According to r2SCAN+rVV10, the reaction O-[C5H10F3Si]* + Hf(NMe2)4 → O-Hf(NMe2)3* + [C5H10F3Si]NMe2 (Hf(NMe2)4 = tetrakis(dimethylamido)hafnium) at a full inhibitor layer of (dimethylamino)dimethyl(3,3,3-trifluoropropyl)silane (bound by SiMe2(C2H4CF3)(NMe2) + H* → SiC5H10F3* + C2H7N; 1.7 per nm²), less one molecule per cell, on amorphous HfO$_2$ with 6.7×10¹⁴ OH/cm² (surface cell area 1.19 nm²) (remark: an unconfirmed saddle; one patch of a glass that a learned potential made) has a transition-state Bader charge of the reacting O atom of -1.33 e, a transition-state Bader charge of the reacting Si atom of 2.93 e, a transition-state Bader charge of the reacting Hf atom of 2.49 e and a transition-state Bader charge of the reacting N atom of -1.42 e.